{"formula": "(100) surface of molybdenum, initially bare, with 5.1 fluorine atoms added per square nanometer", "case": "recoil ejection of MoF from the surface, MoF kicked as a unit along the outward surface normal, shared ligands included, bound by 9 Mo-Mo and 1 F-Mo bonds, Mo 1.48 Å below the topmost atom, 0.79 nm² supercell, T = 0 K, one 7.331 eV recoil trajectory", "xc": "r²SCAN molecular dynamics", "m(MoF) within the atomic spheres at t = 15.75 fs [Bohr magnetons]": 1.75, "m(MoF) within the atomic spheres at t = 32.95 fs [Bohr magnetons]": 2.98, "m(MoF) within the atomic spheres at t = 52.31 fs [Bohr magnetons]": 3.45, "m(MoF) within the atomic spheres at t = 75.2 fs [Bohr magnetons]": 3.76, "m(MoF) within the atomic spheres at t = 104.62 fs [Bohr magnetons]": 3.77, "m(MoF) within the atomic spheres at t = 140.58 fs [Bohr magnetons]": 3.92}